Calculated properties

When the cesium nickel iron oxide Cs$_{2}$NiFeO$_{4}$ (Cmc2$_{1}$, orthorhombic) is calculated with r2SCAN+rVV10 (remark: the magnetic order is undecided), the highest magnetic moment on any atom is 3.35 μ_B, the magnetisation μ$_{0M}$ is 0.16 T and the energy of the lowest non-ferromagnetic order relative to the ferromagnetic state is -330 meV per magnetic atom.